Computed values

- ordered SnS1.25Te0.75 (P3m1): mBEEF DOS near EF (about ±0.4 eV) 0.268 states/eV per atom